DFT results

r²SCAN run on BiZr2O2 (space group I4/mmm, No. 139) finished: mean Bader charge (Bi) = -1.28 e, mean Bader charge (Zr) = 2.02 e, mean Bader charge (O) = -1.38 e